{"compound": "initially bare Ge(100), with buckled dimers (p(2×2)), after adsorbing 0.8 HF per nm²", "system": "1.28 nm² cell", "method": "HSE06//r2SCAN+rVV10", "remark": "r2SCAN+rVV10 missed its lab check on level shifts", "highest occupied energy level of the slab with respect to vacuum [eV]": -5.41, "CBM of the slab vs. vacuum [eV]": -4.55}
{"compound": "β-Si3N4(0001) slab capped with 6.0 NH2/nm² and 6.0 NH/nm²", "system": "etch step (*N)2(*NH)SiH + HCl(g) → (*N)2(*NH)SiCl + H2(g) (HCl replacing H), cell area 1.50 nm²", "method": "r2SCAN+rVV10", "highest occupied level of the slab relative to the vacuum level before reaction [eV]": -4.33, "E_LUMO − E_vac of the slab before reaction [eV]": -0.54, "μ⊥(TS) − μ⊥(initial surface) per cell, positive toward the vacuum [e Å]": -0.58}